Simulation summary

tetragonal In2Au4K (space group I4/mcm) by DFT (r2SCAN) → C_abs/V of a small sphere in water (400–700 nm) 24 μm²/μm³, C_abs/V of a small sphere in water (700–1350 nm) 5.0 μm²/μm³
triclinic SnIn2ZnCl6 (space group P1) by r2SCAN+rVV10 → energy separation between the two highest valence bands 0.45 eV
Y6Ir5Zn (space group Immm) by DFT (r2SCAN) → DOS(E_F) (with SOC) 0.43 per eV per atom, cohesive energy per atom with spin-orbit coupling (SOC) 5.61 eV atom⁻¹
AgPd2O3 (space group P-3m1) by DFT (r2SCAN) → dE_g/dP -4.3 meV/GPa, calculated bandgap volume deformation potential α_V 0.38 eV, calculated hydrostatic deformation potential of the lowest direct gap (dE/d ln V) 0.93 eV, incompressibility K 88.1 GPa
LaMn3Ti4O12 (space group Im-3) by r2SCAN+U → formation energy -3.0 eV atom⁻¹
tetragonal ordered In0.1875Ga0.75Al0.0625 (space group P4/mmm) by DFT (r2SCAN) → electron occupation of the 5s subshell per indium atom 1.2, occupied In 5s band centre relative to E_F -4.66 eV, electron occupation of the 5p subshell per indium atom 1.6, occupied In 5p band centre relative to E_F -4.13 eV, electron occupation of the 4s subshell per gallium atom 1.2, occupied Ga 4s band centre relative to E_F -5.33 eV
monoclinic Pt5Pd2Sc5 (space group C2/m) by DFT (r2SCAN) → real dielectric function ε_1(633 nm) -6.0, imaginary permittivity ε″ at 633 nm 14
trigonal InHgI (space group P3m1) by r2SCAN+rVV10 → first-neighbor distance r(Hg–In) 3.04 Å, first-neighbor distance r(In–I) 3.32 Å